Calculated properties

compound, space group, system, method, remark, result
gadolinium- and germanium-doped Pca2_1 ZrO2 with the two dopants on 12.5% and 6.25% of the cation sites respectively and 3.12% of the O sites vacant for charge compensation, -, "stress-free, one quasi-random Zr26Gd4Ge2O62 cell", HSE06, not checked against measurements; the polar phase is strongly distorted, a-axis lattice parameter 5.272 angstrom; b 5.111 angstrom; cell parameter c 5.141 angstrom
amorphous oxide with a metal composition of In:Ga:Zn = 4:2:3, -, "Zn atom (bonded to 4 O; 3.92 Å from the defect) at interstitial H (charge -1; as H on metal; nearest metals In at 1.8 Å, In at 2.0 Å, Ga at 2.1 Å, In at 2.6 Å and In at 3.5 Å)", HSE06 on r2SCAN geometries, such values missed their lab check; a learned potential made the glass; usually not the lowest form at this charge, nuclear quadrupole coupling constant C_Q of ⁶⁷Zn -18.4 MHz
Ca2HfO4 member of the Ruddlesden-Popper homologous series, -, "(001) film at +2% biaxial strain, space group Pbca, the ideal Ruddlesden-Popper cell's axes a ≤ b, single domain at 0 K and fixed strain", PBEsol, not checked against measurements, min. principal dielectric constant (static) 13.6; second-largest eigenvalue of the total (electronic + ionic) dielectric tensor 25.0; static dielectric constant εs (largest principal component) 26.2
(2×1)-reconstructed Si(100) surface with each dimer atom capped by one H, -, "C atom (in C5H9O2; bonded to 2 C and O) of reacted acetylacetone (enol) (turned into C5H9O2 (with H from the slab, on Si)), coverage 0.85 per nm²", PBEsol ΔSCF on r2SCAN+rVV10 geometries, not checked against measurements; other products may be lower, "C 1s binding energy shift vs. gas-phase acetylacetone (reference C bonded to O and 2 C, bond lengths to non-H atoms 1.31, 1.38 and 1.49 Å) -2.21 eV"
reaction Mo((CH3)3CN)2(N(CH3)2)* → Mo((CH3)3CN)2* + N(CH3)2* on Mo/N-terminated β-Mo2N(001), -, -, r2SCAN+rVV10//rev-vdW-DF2, the same calculation in rev-vdW-DF2 missed its lab check; the program warned about an electronic state, transition-state energy relative to the adsorbed reactant 0.75 eV
underdense amorphous InGaZnO4 of density 5.24 g/cm³, -, "O atom (of a hydroxyl; neighbours Ga at 1.89 Å (which has 4 O), In at 2.31 Å (4 O); H at 0.975 Å; 0.97 Å from the defect) at interstitial H (charge -1; as a hydroxyl; nearest metals Ga at 2.5 Å, In at 2.8 Å, Zn at 3.1 Å, Ga at 3.2 Å and Zn at 5.4 Å)", LAK on r2SCAN geometries, "such values missed their lab check; a learned potential made the glass; it may ionize in a larger cell; metals trap two of the electrons, and in HSE06 such forms are almost never as stable as charge +1; includes a lasting rearrangement of the glass", ¹⁷O quadrupolar coupling constant C_Q -6.54 MHz; EFG asymmetry parameter η 0.65
amorphous In-Zn-O with In:Zn = 1:2, -, "Zn atom (bonded to 4 O at 1.95 to 2.06 Å), defect-free, quenched sample 2", LAK on r2SCAN geometries, such values missed their lab check; a learned potential made the glass, nuclear quadrupole coupling constant C_Q of ⁶⁷Zn 19.4 MHz
clean Mo(110) single-crystal surface, -, "ordered monolayer of the phosphonic acid C2H7O3P (R-PO(OH)2 → RPO3H* + ½ H2, R = ethyl), 4.09 molecules per nm², 2 per cell", optB88-vdW on rev-vdW-DF2 geometries, not checked against measurements; noisy by about 0.05 eV, surface work function prior to functionalisation 4.85 eV
clean (-111)-oriented monoclinic ZrO2 surface, -, "surface Zr atom (bonded to H and 6 O; 1.3 Å below the adsorbate-free surface's top heavy atom) beside reacted SiHMe3 (split into C3H9Si (on O) and H (on Zr)), coverage 0.75 per nm²", PBEsol ΔSCF on r2SCAN+rVV10 geometries, "its lab check passed, but had no case like this; other products may be lower; less sure for a transition metal in a compound", ΔBE(Zr 3d5/2) vs. the substrate peak -0.29 eV
gas-phase ligand exchange between WCl6 and BH3 to form WHCl5 and BH2Cl, -, -, r2SCAN-D4//ωB97X-D3(BJ), not checked against measurements, ΔHr(T = 298 K) -0.1 kJ/mol
hafnium orthosilicate (HfSiO4), "I4_1/amd, no. 141", "H–N complex (H(i)–N(O)), charge +1, spin 1/2, about C1 symmetry, nucleus: O with 1 Si at 1.63 Å and 2 Hf at 2.14 to 2.30 Å, 2.5 Å from the atom with the most spin", HSE06, this charge is never the stable one, a_iso(¹⁷O) -21.4 MHz; ¹⁷O dipolar hyperfine coupling T (A∥ = a_iso + 2T) -15.0 MHz; ¹⁷O CQ -2.34 MHz; EFG asymmetry parameter η 0.78; Voronoi atomic spin population ρ 0.085 electrons; net s-electron spin within the atom's projector augmented-wave sphere 0.003 electrons
reaction BaF2(g) + e⁻ → BaF⁺(g) + F⁻(g) + e⁻, -, -, B2GP-PLYP-D3(BJ)//ωB97X-D3(BJ), not checked against measurements, minimum energy thermochemically required for the reaction at 0 K 7.38 eV